TASK run on nitrogen interstitial close to the amorphous Al₂O₃/amorphous InGa₃Zn₂O₈ interface, 0.7 Å into the amorphous InGa3Zn2O8 from interface 2, bonded to 1 In + 2 O at charge +3, bonded to 1 Ga + 1 O + 2 Zn at charge -1 (remark: one site in one model; the glass itself may hold the carrier; the same calculation in HSE06 missed its lab check) finished: transition level above valence band of amorphous InGa3Zn2O8 (0/-1) = 2.30 eV
r2SCAN meta-GGA run on interstitial O near the interface of amorphous HfO2 on amorphous InGa3Zn2O8, 4.1 Å into the amorphous HfO2 from interface 2, bonded to 2 Hf + 1 O at charge 0, bonded to 5 Hf at charge -2 (remark: one site in one model; a metastable level in HSE06; its depth differs with its charge; the same calculation in HSE06 missed its lab check) finished: transition level above valence band of amorphous InGa3Zn2O8 (0/-1) = 0.95 eV